Calculated properties

## Cs1 Pd1 Rb1 Se2 (#44)
r2SCAN meta-GGA results
energy relative to the C2/m ordering with 71% unlike pairs: 0.902 meV atom⁻¹